Computed values

Mg1 Rh2 Si1 (No. 225) by PBEsol -> DOS near E_F (about ±0.4 eV) 0.372 states/eV per atom
Pd2 Si1 (No. 225), arsenic dopant on a silicon site, 1/8 substitution by AM05 -> DOS near E_F (about ±0.4 eV) 0.505 states/eV per atom
HfNi2Si2 (P4/nmm), neutral Hf vacancy, 40-atom cell by SG4 -> DOS near E_F (about ±0.4 eV) 0.490 states/eV per atom
Mo1 N3 Nb1 Zr1 (No. 164), neutral molybdenum on the niobium site, cell size N_atoms = 48 by PBEsol -> DOS near E_F (about ±0.4 eV) 0.402 states/eV per atom